First-principles data

isolated neutral V–Re diatomic system, screened-to-unscreened ratio of the internuclear potential, for the lowest state found by scalar-relativistic r²SCAN (remark: not checked against measurements) → screening function (0.7 Å apart) 0.0187, screening function (0.8 Å apart) 0.0120, screening function (0.9 Å apart) 0.00768